{"compound": "BAs", "space_group": "F-43m", "system": "in tension along [110], other stresses relaxed", "method": "r2SCAN meta-GGA", "length of the most stretched B–As bond at 12.5% tensile strain [angstrom]": 2.213, "length of the most stretched B–As bond at 15% tensile strain [angstrom]": 2.243, "length of the most stretched B–As bond at 17.5% tensile strain [angstrom]": 2.273, "length of the most stretched B–As bond at 20% tensile strain [angstrom]": 2.304, "length of the most stretched B–As bond at 22.5% tensile strain [angstrom]": 2.335, "length of the most stretched B–As bond at 25% tensile strain [angstrom]": 2.365}